Simulation summary

transition-state theory on r2SCAN+rVV10 predicts that HfCl4 adsorbed on a full inhibitor layer of diethyl sulfide (bound by Et2S → C2H5S* + C2H5*; 2.5 per nm²), less one molecule per cell, on bare Ru(0001) (1.57 nm² cell) (remark: not checked against measurements; with estimated vibrations) has an Arrhenius desorption activation energy of the intact molecule at 250 °C of 2.85 eV, a log10 of the prefactor of molecular desorption in s⁻¹ at 250 °C of 17.6, a common logarithm of k_des in s⁻¹ for the molecularly adsorbed species leaving intact at 150 °C of -16.4, a common logarithm of k_des in s⁻¹ for the molecularly adsorbed species leaving intact at 250 °C of -9.9 and a common logarithm of k_des in s⁻¹ for the molecularly adsorbed species leaving intact at 350 °C of -5.5. transition-state theory on optB88-vdW//r2SCAN+rVV10 gives tricarbonyl(1,3-cyclohexadiene)ruthenium adsorbed on β-Si3N4(0001) with 6.0 OH/nm² and 6.0 NH/nm² (1.50 nm² supercell) (remark: not checked against measurements; the slab has a lower form) an Arrhenius desorption activation energy of the intact molecule at 250 °C of 0.66 eV, a common logarithm of k_des in s⁻¹ for the molecularly adsorbed species leaving intact at 150 °C of 10.1, a common logarithm of k_des in s⁻¹ for the molecularly adsorbed species leaving intact at 250 °C of 11.6 and a common logarithm of k_des in s⁻¹ for the molecularly adsorbed species leaving intact at 350 °C of 12.6. transition-state theory on rev-vdW-DF2//r2SCAN+rVV10 predicts that Mo(CO)6 adsorbed on a full inhibitor layer of trimethoxy(phenyl)silane (bound by SiPh(OMe)3 + H* → SiC8H11O2* + CH4O; 2.1 per nm²), less one molecule per cell, on amorphous SiO2 with 4.1 OH per nm² (1.45 nm² cell) (remark: not checked against measurements; one patch of a glass that a learned potential made; the reference layer relaxed to a lower form; the slab has a lower form; with estimated vibrations) has an Arrhenius desorption activation energy of the intact molecule at 250 °C of 0.55 eV, a common logarithm of k_des in s⁻¹ for the molecularly adsorbed species leaving intact at 150 °C of 9.9, a common logarithm of k_des in s⁻¹ for the molecularly adsorbed species leaving intact at 250 °C of 11.2 and a common logarithm of k_des in s⁻¹ for the molecularly adsorbed species leaving intact at 350 °C of 12.0. transition-state theory on optB88-vdW//r2SCAN+rVV10 gives iodoethane adsorbed on bare W(110) (1.13 nm² cell) (remark: not checked against measurements) an Arrhenius desorption activation energy of the intact molecule at 250 °C of 1.22 eV, a common logarithm of k_des in s⁻¹ for the molecularly adsorbed species leaving intact at 150 °C of 1.8, a common logarithm of k_des in s⁻¹ for the molecularly adsorbed species leaving intact at 250 °C of 4.6, a common logarithm of k_des in s⁻¹ for the molecularly adsorbed species leaving intact at 350 °C of 6.5 and a common logarithm of k_des in s⁻¹ for the molecularly adsorbed species leaving intact at 450 °C of 7.8. transition-state theory on r2SCAN+rVV10 gives HfCl4 adsorbed on a full inhibitor layer of trimethoxy(phenyl)silane (bound by SiPh(OMe)3 + H* → SiC8H11O2* + CH4O; 2.5 per nm²), less one molecule per cell, on amorphous HfO2 film surface with an areal OH density of 6.7/nm² (1.19 nm² supercell) (remark: not checked against measurements; one patch of a glass that a learned potential made; the reference layer relaxed to a lower form; with estimated vibrations) an Arrhenius desorption activation energy of the intact molecule at 250 °C of 2.53 eV, a log10 of the prefactor of molecular desorption in s⁻¹ at 250 °C of 18.3, a common logarithm of k_des in s⁻¹ for the molecularly adsorbed species leaving intact at 150 °C of -11.8, a common logarithm of k_des in s⁻¹ for the molecularly adsorbed species leaving intact at 250 °C of -6.0 and a common logarithm of k_des in s⁻¹ for the molecularly adsorbed species leaving intact at 350 °C of -2.1. transition-state theory on ωB97M-V//r2SCAN+rVV10 predicts that butylsilane adsorbed on amorphous Al2O3 film surface with an areal OH density of 7.2/nm² (1.11 nm² supercell) (remark: not checked against measurements; includes a surface proton's move; one patch of a glass that a learned potential made; the slab has a lower form) has an Arrhenius desorption activation energy of the intact molecule at 250 °C of 0.77 eV, a common logarithm of k_des in s⁻¹ for the molecularly adsorbed species leaving intact at 150 °C of 8.5, a common logarithm of k_des in s⁻¹ for the molecularly adsorbed species leaving intact at 250 °C of 10.2, a common logarithm of k_des in s⁻¹ for the molecularly adsorbed species leaving intact at 350 °C of 11.4 and a common logarithm of k_des in s⁻¹ for the molecularly adsorbed species leaving intact at 450 °C of 12.2.